{"formula": "ordered Sb2S0.5Te2.5", "sg": "C2/m", "case": "2D slab, number of layers: 2", "xc": "PBEsol+D3(BJ)", "ionization energy [eV]": 4.64}
{"formula": "Cl1 Li1 O2", "case": "point defect Br(Cl) in a sheet, 1-in-8 replacement", "xc": "r2SCAN", "remark": "doubtful", "ionization energy [eV]": 5.47}
{"formula": "Ga2SSeTe", "sg": "Cm", "case": "(010) surface, 9.7 Å film", "xc": "HISS", "ionization energy [eV]": 6.36}
{"formula": "Br1 La1 O1(1 0 1) surface", "sg": "P4/nmm", "case": "film thickness 14.3 Å", "xc": "PBEsol", "ionization energy [eV]": 4.37}
{"formula": "As2 Cs2 Ga2 O1(1 1 0) surface", "sg": "C2/m", "case": "film thickness 3.8 Å", "xc": "PBEsol", "ionization energy [eV]": 3.23}
{"formula": "ThCu2P2", "sg": "P-3m1", "case": "(11-20) surface, 4.0 Å film", "xc": "PBEsol", "ionization energy [eV]": 3.43}
{"formula": "ordered Mg0.2Cd0.2Zn0.6Te", "case": "film with its surfaces parallel to the (010) planes, ~9 Å thick, indexed on the ordered crystal's axes", "xc": "LDA", "ionization energy [eV]": 5.49}
{"formula": "SrTeO4", "sg": "P2/c", "case": "(001) surface, 10.6 Å film", "xc": "TPSS", "ionization energy [eV]": 6.13}
{"formula": "K2AgVS4", "sg": "Fddd", "case": "(010) surface, 12.8 Å film", "xc": "PBEsol", "ionization energy [eV]": 4.79}
{"formula": "CaF2-type UN2(1 1 1) surface", "case": "film thickness 9.0 Å", "xc": "mTASK", "ionization energy [eV]": 5.12}
{"formula": "S4 Sn1 Te1", "sg": "P2/m", "case": "2D slab, 1-layer-thick film", "xc": "r2SCAN+D3(BJ)", "ionization energy [eV]": 6.11}
{"formula": "K2CdSnS4", "sg": "C2", "case": "(100) surface, 14.2 Å film", "xc": "HISS", "ionization energy [eV]": 6.75}